Calculated properties

r2SCAN+rVV10 run on pyridine adsorbed on fluorinated wurtzite ZnO(0001), with 5.6 bridging F per nm², coverage 0.92 per nm², intact (remark: the slab has an unscreened polarization field; a bond of the surface opens) finished: shortest bond from adsorbate N to surface Zn = 2.06 Å